(110)-oriented Ge3Se4 surface (P2_12_12_1)
functional: r2SCAN+rVV10
surface energy: 0.27 J/m^2

(10-1)-oriented RbCuTe3 surface (P2_1/c)
functional: r2SCAN+rVV10
surface energy: 0.26 J/m^2

(10-11)-oriented MgB9N surface (R-3m)
functional: r²SCAN
surface energy: 2.78 J/m^2

(11-23)-oriented Sc3MoO6 surface (R-3)
functional: r²SCAN
remark: may be polar
surface energy: 1.50 J/m^2